PBEsol gives randomly distributed O interstitials in Ni2Al3 (P-3m1) (3.0 per 100 lattice sites, begun near sites of Ni, with those atoms pushed between the sites instead) (remark: not fully relaxed) a typical nearest-neighbour O–O separation of 4.87 Å, a typical nearest-neighbor distance from O to Ni of 3.14 Å, a typical nearest-neighbor distance from O to Al of 1.85 Å, a typical nearest-neighbour Ni–Ni separation of 2.69 Å, a typical nearest-neighbor distance from Ni to Al of 2.41 Å and a typical nearest-neighbour Al–Al separation of 2.71 Å.